DFT results

formula  space group  functional  formation enthalpy [eV atom⁻¹]  measured
Mg$_2$ZnP$_2$  P2$_1$/m  LAK  -0.61  -
Ni$_4$AlPSe$_4$  P$\bar{3}$m1  r2SCAN+rVV10  -0.54  -
SrIr$_2$O$_5$  P4$_2$/mnm  DFT (r2SCAN)  -1.42  -
Co$_3$Pt  Pmm2  DFT (r2SCAN)  -0.05  -
LaTh$_2$As$_3$Te  P2$_1$2$_1$2$_1$  r2SCAN+rVV10  -1.58  -
PtWSe$_4$  P312  r2SCAN+rVV10  -0.51  -
CoGaTaS$_5$  P6$_3$mc  r2SCAN+rVV10  -0.75  -
LiGa$_2$VN$_4$  Pmn2$_1$  DFT (r2SCAN)  -0.79  -
Y$_2$PtAs$_2$  Ibam  DFT (r2SCAN)  -1.38  -
CeBi3Ir4O14  R-3m  DFT (r2SCAN)  -1.40  -
CuPtSe$_2$  P$\bar{3}$m1  r2SCAN+rVV10  -0.14  -
CrNbRuSe6  P1  r2SCAN+rVV10  -0.71  -
vanadyl molybdate  P4/n  DFT (r2SCAN)  -2.32  -
LaAl4Si3  P-3m1  DFT (r2SCAN)  -0.20  -
ZrC$_2$O$_6$  P$\bar{1}$  r2SCAN+rVV10  -2.14  -
terbium trihydride  C2/m  DFT (r2SCAN)  -0.67  -
Ca$_3$TiN$_3$  Cmcm  DFT (r2SCAN)  -1.24  -
Ag$_3$GaI$_4$  P2$_1$/m  r2SCAN+rVV10  -0.23  -
CoPb  P$\bar{3}$  DFT (r2SCAN)  0.13  -
Co2RhSi  Pnma  DFT (r2SCAN)  -0.35  -
ZrVSbO$_7$  P$\bar{1}$  r2SCAN+rVV10  -2.60  -
ordered Ta$_{0.5}$Nb$_{0.5}$Sb  I4/mmm  r2SCAN+rVV10  -0.16  -
In3O4  P21/c  DFT (r2SCAN)  -1.69  -
Fe$_{11}$Ti$_4$O$_{24}$  Cc  r2SCAN+U  -2.12  -
Pt$_3$AlO$_2$  R$\bar{3}$m  DFT (r2SCAN)  -1.30  -
AlTiSe3  P21/m  r2SCAN+rVV10  -1.17  -
Mg$_4$Ni$_2$TcO$_8$  Pmmn  r2SCAN+U  -2.27  -
calcium selenate  Cmcm  DFT (r2SCAN)  -1.79  CaSeO4 (phase not stated): formation enthalpy = -265.25 kcal/mol (298 K)
MgGa$_2$SiAs$_4$  I$\bar{4}$2m  DFT (r2SCAN)  -0.42  -
ZnGaCN$_3$  Cc  r2SCAN+rVV10  -0.29  -
InNb$_3$O$_6$  Cmcm  DFT (r2SCAN)  -2.31  -
NbAuSn$_2$  P1  DFT (r2SCAN)  -0.08  -